Computed values

PBE0-D3(BJ) gives the gas-phase reaction PH2(hmds) → PH + SiMe3(NHSiMe3) (hmds: bis(trimethylsilyl)amido) (remark: not checked against measurements; the products need a change of spin) a Δ‡H at 298 K (one step) of 218.9 kJ mol⁻¹ and a one-step activation entropy at 298 K and 1 bar of 5 J/(mol K).